Computed values

Crystal & Method & Remark & Result \\
\hline
non-crystalline Ta0.54Si0.24Zr0.12Hf0.1O2.27 & r2SCAN meta-GGA & a learned potential made the glass & low-frequency dielectric constant 13.1 \\
amorphous As27In19Se54 & r2SCAN with HSE06's shift & a learned potential made the glass; this method failed a lab check: Tauc gap, between like materials & computed optical band gap E_g from the Tauc plot 1.41 eV \\
non-crystalline B0.41Si0.4Ti0.19O1.79 & r2SCAN with HSE06's shift & a learned potential made the glass & computed optical band gap E_g from the Tauc plot 5.07 eV; n(633 nm) 1.614 \\
non-crystalline Ca0.4Al0.37Si0.23O1.42 & r2SCAN+rVV10 & a learned potential made the glass & mass density (ρ) 2.915 g cm⁻³; Young's modulus 86.5 GPa; average number of nearest neighbors per cation 4.97; mean nearest-neighbour bond distance 2.068 Å; formation energy per atom (E_form) -3.24 eV per atom \\
non-crystalline Te-Ge-Sb (25 at.% Ge and 25 at.% Sb, balance Te) & r2SCAN+rVV10 & a learned potential made the glass & mass density (ρ) 5.788 g cm⁻³; Young's modulus 28.1 GPa; average atomic coordination 2.88; mean nearest-neighbour bond distance 2.800 Å; formation energy per atom (E_form) 0.0443 eV per atom \\
non-crystalline ZnSnOx (Zn:Sn = 73:27) & r2SCAN with HSE06's shift & a learned potential made the glass & n(633 nm) 2.088 \\
non-crystalline Al0.56B0.37Si0.07O1.53 & r2SCAN meta-GGA & a learned potential made the glass & low-frequency dielectric constant 6.07 \\
amorphous In66Ga19Mg8Zn7 oxide & r2SCAN+rVV10 & a learned potential made the glass & mass density (ρ) 6.343 g cm⁻³; Young's modulus 106 GPa; average number of nearest neighbors per cation 5.33; mean nearest-neighbour bond distance 2.096 Å; formation energy per atom (E_form) -1.88 eV per atom \\